{"compound": "MoZn7Cd16Mg8Se32", "space_group": "C2", "method": "r2SCAN+rVV10", "E_f [eV per atom]": -0.87}
{"compound": "Ca-Au-Bi compound Ca4Au3Bi", "space_group": "Pmm2", "method": "r2SCAN+rVV10", "compression modulus [GPa]": 49}
{"compound": "Ga2Ti2O7", "space_group": "P2/m", "method": "r²SCAN", "D_calc [g cm⁻³]": 4.83, "signed distance to the hull of all other phases (positive above) [meV per atom]": 11, "cohesive energy (E_coh) [eV per atom]": 5.90}
{"compound": "barium indium telluride (BaIn2Te4)", "space_group": "Cccm", "method": "r²SCAN", "D_calc [g cm⁻³]": 5.33, "signed distance to the hull of all other phases (positive above) [meV per atom]": -54, "cohesive energy (E_coh) [eV per atom]": 3.26}
{"compound": "aluminum tungsten oxide (Al2WO6)", "space_group": "P-31m", "method": "HSE06", "calculated minimum direct band gap [eV]": 4.27}
{"compound": "LiTbO2", "space_group": "Pnma", "method": "HSE06", "mean atomic volume [Å3/atom]": 12.6}
{"compound": "AlTa2C MAX phase", "space_group": "P63/mmc", "method": "RPBE", "H adsorption energy (RPBE) [eV]": -1.07, "N adsorption energy (RPBE) [eV]": -2.18, "hydrogen adsorption energy minus nitrogen adsorption energy calculated with the RPBE functional [eV]": 1.118}
{"compound": "lead selenide (PbSe3)", "space_group": "P21/m", "method": "r2SCAN+rVV10", "compression modulus [GPa]": 20}